Computed values

GGA-PBEsol run on Mg₂SnGeAs₃P [P1, triclinic] finished: hole mass (harmonic mean over directions) = 0.175 m_e, shear modulus (Hill average) = 24.17 GPa, Young's modulus (Hill average) = 63.42 GPa, highest zone-centre vibration of the computed cell = 352.4 cm⁻¹, energy of mixing from Mg2SnGeP4 and Mg2SnGeAs4 in the I-4 structure = 1.460 meV/atom, Poisson's ratio (Hill average) = 0.312
r²SCAN run on NaScRuH₆ [F4̄3m, cubic] finished: hole mass (harmonic mean over directions) = 5.548 m_e
AM05 run on Li₅AgSb₂O₈ [P4̄, tetragonal] (remark: doubtful) finished: hole mass (harmonic mean over directions) = 4.463 m_e
mBJ run on Cd₄Al₂AsPN₈ [Pm, monoclinic] (remark: doubtful) finished: hole mass (harmonic mean over directions) = 1.651 m_e
SCAN run on Sr₂CuAgP₂ [P6̄m2, hexagonal] (remark: doubtful: the gap is so narrow that the bands may be inverted) finished: hole mass (harmonic mean over directions) = 0.129 m_e
HSE run on Cs₃LaLu₂S₆ [Cm, monoclinic] (remark: doubtful) finished: hole mass (harmonic mean over directions) = 0.708 m_e
AM05 run on strontium hexafluorotitanate [R3̄, rhombohedral] (remark: doubtful) finished: hole mass (harmonic mean over directions) = 6.460 m_e
r²SCAN run on LaMgAsO [P4/nmm, tetragonal] (remark: doubtful) finished: hole mass (harmonic mean over directions) = 0.494 m_e
GGA-PBEsol run on Mg₂HgZnSeTe₃ [Cm, monoclinic] finished: hole mass (harmonic mean over directions) = 0.172 m_e, shear modulus (Hill average) = 14.69 GPa, Young's modulus (Hill average) = 39.48 GPa, highest zone-centre vibration of the computed cell = 288.5 cm⁻¹, energy of mixing from Mg3ZnSeTe3 and Hg3ZnSeTe3 in the Cm structure = 20.08 meV/atom, Poisson's ratio (Hill average) = 0.344
TASK run on K₃Tl₂InO₆ [C2/m, monoclinic] (remark: doubtful) finished: hole mass (harmonic mean over directions) = 1.979 m_e
EV93 run on CsCaBN₂ [I4̄m2, tetragonal] finished: hole mass (harmonic mean over directions) = 1.683 m_e
mBJ run on NaSr₂LaSe₄ [P2/m, monoclinic] finished: hole mass (harmonic mean over directions) = 0.963 m_e
r²SCAN run on Zn₄SSeTe₂ [Cm, monoclinic] finished: hole mass (harmonic mean over directions) = 0.255 m_e
TASK run on LiHf₂N₃ [P3̄m1, trigonal] finished: hole mass (harmonic mean over directions) = 0.798 m_e
GGA-PBEsol run on In₄Al₂AsP₅ [P3m1, trigonal] finished: hole mass (harmonic mean over directions) = 0.192 m_e, shear modulus (Hill average) = 34.50 GPa, Young's modulus (Hill average) = 88.98 GPa, elastic constant C11 = 123.2 GPa, elastic constant C12 = 47.29 GPa
r²SCAN run on Sr₄Au₂AsP [P2/m, monoclinic] (remark: doubtful) finished: hole mass (harmonic mean over directions) = 0.719 m_e